Crystal	System	Method	Remark	Zn 2p3/2 final-state shift vs. the substrate line [eV]
hydroxyl-terminated wurtzite ZnO(0001) with bridging OH at a surface density of 5.6 nm⁻²	Zn atom (in C2H5OZn; bonded to O, and to 2 O of the surface) of the adsorbed product of the step O-ZnEt* + H2O2 → O-Zn(OEt)* + H2O (earlier: ZnEt2 binds at O-H and loses Et as C2H6), adsorbate coverage of 0.92 per nm²	r2SCAN ΔSCF on r2SCAN+rVV10 geometries	its lab check passed, but had no case like this; the slab has an unscreened polarization field; the product may have lower forms	0.16